According to r2SCAN meta-GGA, triclinic Cu$_3$MoO$_6$ (P$\bar{1}$) has a V/N of 12.8 Å3/atom.

At the G0W0 from HSE06 with spin-orbit coupling level, tetragonal Ga$_4$Sb$_2$SeSn (I$\bar{4}$2m) shows an E$_{inv}$ (G0W0, negative for inverted bands) of 0.65 eV and a G0W0 class margin of 0.65 eV.

At the r2SCAN+rVV10 level, triclinic BiIrO$_5$Y (P$\bar{1}$) (remark: the magnetic order is undecided) shows a net spin moment of 0.02 μ_B/atom.

At the r2SCAN meta-GGA level, Sr2Ge2Si (Cmcm) shows a formation energy from the elements of -0.56 eV per atom.